Calculated properties

Crystal & Case & Method & Remark & Result \\
\hline
bare Ru(0001) & reaction Hf(NEtMe)4 → Hf(NEtMe)3* + NEtMe* (Hf(NEtMe)4 = tetrakis(ethylmethylamido)hafnium) at a full inhibitor layer of acetylacetone (enol) (bound by Hacac → C5H7O2* + ½ H2; 2.5 per nm²), less one molecule per cell,, 1.57 nm² cell, gas at 10 Pa & transition-state theory on rev-vdW-DF2//r²SCAN+rVV10 & not checked against measurements; from a constrained structure, not a true saddle; with estimated vibrations & log10 of the rate constant of the reaction from the adsorbed state in s⁻¹ (250 °C) -1.6 \\
TiN (100), bare & reaction [C4H7O]* + Ru(chd)(CO)3 → [C4H7O]Ru(chd)(CO)2* + CO (Ru(chd)(CO)3 = tricarbonyl(1,3-cyclohexadiene)ruthenium) at a full inhibitor layer of butanal (bound by butanal → C4H7O* + ½ H2; 5.6 per nm²), less one molecule per cell,, 1.78 nm² surface unit cell, gas-phase pressure of 10 Pa & transition-state theory on optB88-vdW//r²SCAN+rVV10 & not checked against measurements; its electronic state is in doubt; with estimated vibrations & log10 of the rate constant of the reaction from the adsorbed state in s⁻¹ (250 °C) -12.5 \\
a-SiO2 with an OH site density of 4.1 sites/nm² & reaction O-[C3H9Si]* + Ru(EtCp)2 → O-Ru(EtCp)* + [C3H9Si]EtCp (Ru(EtCp)2 = bis(ethylcyclopentadienyl)ruthenium) at a full inhibitor layer of hexamethyldisilazane (bound by SiMe3(NHSiMe3) + H* → SiC3H9* + SiC3H11N; 2.8 per nm²), less one molecule per cell,, 1.45 nm² surface unit cell, gas-phase pressure of 10 Pa & transition-state theory on ωB97M-V//r²SCAN+rVV10 & not checked against measurements; a higher saddle may lie on the way; from a constrained structure, not a true saddle; one patch of a glass that a learned potential made; the slab has a lower form; with estimated vibrations & log10 of the rate constant of the reaction from the adsorbed state in s⁻¹ (250 °C) -26.0 \\
clean (110) surface of molybdenum & reaction [C5H7O2]* + MoCp2H2 → H* + [C5H7O2]MoH(C5H5)2* (MoCp2H2 = bis(cyclopentadienyl)dihydridomolybdenum) at a full inhibitor layer of acetylacetone (enol) (bound by Hacac → C5H7O2* + ½ H2; 3.3 per nm²), 1.54 nm² surface unit cell, gas-phase pressure of 10 Pa & transition-state theory on optB88-vdW//r²SCAN+rVV10 & not checked against measurements; from a constrained structure, not a true saddle; its electronic state is in doubt; with estimated vibrations & log10 of the rate constant of the reaction from the adsorbed state in s⁻¹ (250 °C) -48.9 \\
clean (110) surface of tungsten & reaction AlMe2(OiPr) → AlC4H10O* + CH3* (AlMe2(OiPr) = isopropoxodimethylaluminium), 1.13 nm² surface unit cell, gas-phase pressure of 10 Pa & transition-state theory on optB88-vdW//r²SCAN+rVV10 & r2SCAN+rVV10 missed its lab check on sticking probabilities; an unconfirmed saddle; with estimated vibrations & log10 of the rate constant of the reaction from the adsorbed state in s⁻¹ (250 °C) 12.8; log10 of the reverse rate constant in s⁻¹ (250 °C) 9.8; log10 of the forward rate per site in s⁻¹, ignoring the reverse reaction (250 °C) 4.3 \\
amorphous Al2O3 with 7.2 OH per nm² & reaction Mo(CO)6 → Mo(CO)5* + CO at a full inhibitor layer of 2,2,6,6-tetramethyl-3,5-heptanedione (enol) (bound by Hthd + OH* → C11H19O2* + H2O; 1.8 per nm²), 1.11 nm² cell, gas at 10 Pa & transition-state theory on optB88-vdW//r²SCAN+rVV10 & not checked against measurements; a structure isn't fully relaxed; from a constrained structure, not a true saddle; one patch of a glass that a learned potential made; the slab has a lower form; with estimated vibrations & log10 of the rate constant of the reaction from the adsorbed state in s⁻¹ (250 °C) -34.1 \\
amorphous Si3N4, surface groups: 4.3 NH2/nm² + 4.3 NH/nm² & reaction Mo(CO)6 → MoC6O6(NH2)* (in which the surface's Si-N bond parts, with what it took from the surface in brackets) at a full inhibitor layer of butylamine (bound by BuNH2 → C4H11N*; 1.7 per nm²), 1.16 nm² surface unit cell, gas-phase pressure of 10 Pa & transition-state theory on optB88-vdW//r²SCAN+rVV10 & not checked against measurements; its edge-sharing tetrahedra may be unusually reactive; one patch of a glass that a learned potential made; the slab has a lower form; with estimated vibrations & log10 of the rate constant of the reaction from the adsorbed state in s⁻¹ (250 °C) -1.6 \\
a-HfO2 with an OH site density of 6.7 sites/nm² & reaction [C4H9S]* + Hf(OtBu)4 → OtBu* + [C4H9S]Hf(OtBu)3 (Hf(OtBu)4 = tetrakis(tert-butoxo)hafnium) at a full inhibitor layer of butanethiol (bound by BuSH + OH* → C4H9S* + H2O; 3.3 per nm²), 1.19 nm² surface unit cell, gas-phase pressure of 10 Pa & transition-state theory on rev-vdW-DF2//r²SCAN+rVV10 & not checked against measurements; crowded by its periodic images; from a constrained structure, not a true saddle; one patch of a glass that a learned potential made; with estimated vibrations & log10 of the rate constant of the reaction from the adsorbed state in s⁻¹ (250 °C) -10.8 \\